According to HSE, In interstitial near the amorphous HfO<sub>2</sub>/amorphous InGaZn<sub>4</sub>O<sub>7</sub> interface (1.6 Å into the amorphous InGaZn4O7 from interface 1, bonded to 5 O at charge +3) (remark: one site in one model; shallow levels aren't counted; includes a wider rearrangement of the stack) has a thermodynamically stable charge state for all Fermi levels in the gap of amorphous InGaZn<sub>4</sub>O<sub>7</sub> of 3 e.